Compound	Space group	Case	Method	Volume [Å³/atom]
tetragonal Mo1 Ni1 Ti2	#123	-	hybrid DFT (HSE06)	14.6
Nb8Au	I4/mmm	-2% biaxial strain in the (001) plane	hybrid DFT (HSE06)	17.4